With PBE, we obtain for La2YTi3O9 (P-3m1) a lattice parameter along the a axis of 5.568 Å, a unit cell dimension c of 6.798 Å, a D_calc of 5.953 g cm⁻³, a mean NN distance of 2.118 Å, a minimum first-shell distance around Ti of 1.964 Å and a maximum distance from Ti to its first-shell neighbors of 1.969 Å.

Calculations on NaCuBr2 (R-3m) with r²SCAN yield a lattice parameter along the a axis of 3.979 Å, a unit cell dimension c of 19.51 Å, a D_calc of 4.588 g cm⁻³ and a mean NN distance of 2.766 Å.

Calculations on Li2SrTaNbO7 (I4mm) (-3% uniaxial strain along [001]) with PBEsol yield a lattice parameter along the a axis of 3.965 Å, a unit cell dimension c of 17.54 Å, a D_calc of 5.871 g cm⁻³, a mean NN distance of 2.023 Å, a minimum first-shell distance around Li of 2.034 Å and a maximum distance from Li to its first-shell neighbors of 2.034 Å.

With PBE, we obtain for PdRu3Si2 (P-3m1) (at 3 GPa) a lattice parameter along the a axis of 4.179 Å, a unit cell dimension c of 5.267 Å, a D_calc of 9.708 g cm⁻³, a mean NN distance of 2.529 Å and an avg. 1NN shell distance (Ru site) of 2.684 Å.